Simulation summary

[r2SCAN, quasi-harmonic to first order] ScSnSbO₆ (Cmmm): mean linear thermal expansion at 300 K by r2SCAN = 3.9 10⁻⁶/K, mean linear thermal expansion from 300 to 1000 K by r2SCAN = 5.2 10⁻⁶/K, mean Grüneisen parameter at 300 K by r2SCAN = 0.84, thermal pressure coefficient at 300 K by r2SCAN = 2.14 MPa/K
[r2SCAN+rVV10] Ge₃TeSe₂ (P3m1): shear modulus = 27 GPa, Young's modulus = 67 GPa
[DFT-r2SCAN] IrSn (P6/mmm): formation energy = -0.17 eV per atom
[r2SCANh] NdTiTaO6 (Pc) (remark: 4f moments left out): net magnetic moment = 0.00 μB per atom
[DFT-r2SCAN] SrAg₄Au (213̄0) surface (P6̄m2): surface energy = 0.88 J/m²
[DFT-r2SCAN] Sc4TaN5 (C2/m): density = 6.46 g/cm³, energy above competing phases = 23 meV/atom, cohesive energy = 6.84 eV/atom, states at Fermi level = 0.20 per eV per atom
[DFT-r2SCAN] Ra₂AuP (Fm3̄m): density = 8.52 g/cm³, energy above competing phases = 29 meV/atom, cohesive energy = 3.37 eV/atom
[r2SCAN+U] CuPtO₂ (Pmna), temperature: 300 (remark: without scattering by spins): lattice thermal conductivity in its best direction at 300 K by the Boltzmann equation in r2SCAN+U = 57.43 W/(m K), mean lattice thermal conductivity with one isotope of each element at 300 K by the Boltzmann equation in r2SCAN+U = 52.83 W/(m K), lattice thermal conductivity along a at 300 K by the Boltzmann equation in r2SCAN+U = 57.43 W/(m K), lattice thermal conductivity along b at 300 K by the Boltzmann equation in r2SCAN+U = 42.03 W/(m K), lattice thermal conductivity along c at 300 K by the Boltzmann equation in r2SCAN+U = 55.51 W/(m K)
[derived from AMSET without the carriers' screening of phonons (r2SCAN's bands fitted to HSE06's, with spin-orbit coupling), and from the phonons' Boltzmann equation (r2SCAN+rVV10)] chalcopyrite CuGaTe2 (I-42d): peak figure of merit with holes at 600 K for the lattice scaled from 300 K = 0.25
[DFT-HSE06] vanadium monoxide (Pbcm): calculated band gap = 3.35 eV
[DFT-r2SCAN] UNi₃ (101̄1) surface (P6₃/mmc): surface energy = 1.82 J/m²
[r2SCAN+U] beta-chromium oxide hydroxide (Pmn2₁): largest longitudinal piezoelectric stress coefficient = 0.88 C/m², largest longitudinal piezoelectric strain coefficient = 2.2 pC/N, largest piezoelectric shear coefficient = 2.9 pC/N, hydrostatic piezoelectric coefficient = 3.7 pC/N, least principal strain coefficient in a field along the polar axis = 0.5 pC/N, largest transverse coefficient e31,f of a clamped film = 0.57 C/m²
[DFT-r2SCAN] TaMoCN (Pmm2): net magnetic moment = 0.00 μB per atom
[r2SCAN+U] MnV₅O₁₂ (Pm): net magnetic moment = 0.44 μB per atom
[r2SCAN+rVV10] Al₂SiAs₂Se₂ (P4̄2m): bulk modulus = 59 GPa
[DFT-HSE06] GeSi (P6₃mc): net magnetic moment = 0.00 μB per atom
[DFT-PBEsol] Ni12B3P (Pm), (120) surface, no spin: surface energy = 2.64 J/m²
[DFT-r2SCAN] Y₂Sc₃Se₅ (R3̄m): density = 5.38 g/cm³, energy above competing phases = 22 meV/atom, cohesive energy = 5.18 eV/atom, states at Fermi level = 0.53 per eV per atom
[r2SCAN+rVV10] BaSnAs₂ (I4̄2d): calculated band gap = 0.63 eV
[HSE06+D3] BaIn2As2 (P63/mmc): formation energy = -0.74 eV per atom
[HSE06+D3] SbSiSe3 (R-3): calculated band gap = 0.82 eV
[r2SCAN+rVV10] LiBeP (112̄3) surface (R3m): surface energy = 0.99 J/m²
[DFT-r2SCAN] MgSi3C2N2 (Pmn21): electronic permittivity by r2SCAN = 5.46
[MS2] silver tantalate (R3̄c): density = 9.30 g/cm³ [measured: AgTaO3 (perovskite type): density 9.244 g/cm³ (X-ray cell volume)]